Simulation summary

According to r2SCAN meta-GGA, hcp rhenium (under an applied pressure of 10 GPa) (remark: doubtful) has a mean Fermi velocity of 5.444 10⁵ m/s. At the AM05 level, Ag (elemental silver) (strained +1.5% in shear between [110] and [001]) shows a mean Fermi velocity of 14.45 10⁵ m/s, a Drude plasma energy (mean over directions) of 9.296 eV, a resistivity times mean free path, ρλ (mean over directions) of 8.407 10⁻¹⁶ Ω m² and a shear stress of 0.678 GPa. Measurements on unstrained Ag (Fm-3m) find a plasma energy of 9.1 eV (300 K, infrared Drude fit).